| compound | space group | method | formation energy per atom [eV atom⁻¹] |
|---|---|---|---|
| MnFe2S4 | I-4 | r2SCAN | -0.67 |
| IrPt7O15F | Pm, #6 | B3LYP | -0.61 |
| MgPt3Cu2 | Cmmm | r2SCAN | -0.44 |
| ReVCr22O72 | Pm, #6 | r²SCAN+rVV10 | -1.67 |